We ran HSE on polar orthorhombic (Pca21) HfO2 with Lu on 18.8% of the cation sites and compensating vacancies on 4.69% of the O sites (stress-free, one quasi-random Hf26Lu6O61 cell, single domain, axis 1 the long one and 3 along the polarization as counted from fluorite) (remark: not checked against measurements; the polar phase is strongly distorted; a more distorted form of the stress-free polar phase is lower) and found that its piezoelectric coefficient d33 is 0.5 pm/V, its piezoelectric coefficient d31 is 2.2 pm/V, its piezoelectric coefficient d32 is -1.2 pm/V, its piezoelectric coefficient d15 is 5.4 pm/V, its piezoelectric coefficient d24 is 11.7 pm/V and its thin-film piezoelectric coefficient d33,f along c, substrate-clamped is 0.60 pm/V.
We ran DFT-LDA on La-substituted wurtzite Al0.75Sc0.25N (16.7% cation-site substitution) (zero stress, one Al28Sc12La8N48 special quasirandom structure (SQS), single-domain) (remark: the same calculation in r2SCAN+rVV10 missed its lab check) and found that its piezoelectric coefficient d33 is 23.4 pm/V, its piezoelectric coefficient d31 is -10.2 pm/V, its piezoelectric coefficient d15 is -9.8 pm/V and its thin-film piezoelectric coefficient d33,f along c, substrate-clamped is 11.20 pm/V.
We ran r2SCAN+rVV10 on wurtzite-type GaN with strontium substituted on 4.17% and hafnium on 4.17% of the cation sites (zero stress, one Ga44Sr2Hf2N48 special quasirandom structure (SQS), single-domain) (remark: this method missed its lab check) and found that its piezoelectric coefficient d33 is 4.0 pm/V, its piezoelectric coefficient d31 is -1.9 pm/V, its piezoelectric coefficient d15 is -3.8 pm/V and its thin-film piezoelectric coefficient d33,f along c, substrate-clamped is 2.85 pm/V.
We ran DFT-LDA on polar Pca2₁ Hf0.5Zr0.5O2 with cation-site Gd and anion-site F fractions of 3.12% and 1.56% respectively (fully relaxed (zero stress), one Zr16Hf15GdO63F SQS realization, single ferroelectric domain, Voigt axes 1 ∥ long lattice vector and 3 ∥ P counted from fluorite) (remark: not checked against measurements) and found that its piezoelectric coefficient d33 is -3.1 pm/V, its piezoelectric coefficient d31 is -1.0 pm/V, its piezoelectric coefficient d32 is -2.3 pm/V, its piezoelectric coefficient d15 is -1.8 pm/V, its piezoelectric coefficient d24 is 8.3 pm/V and its thin-film piezoelectric coefficient d33,f along c, substrate-clamped is -4.24 pm/V.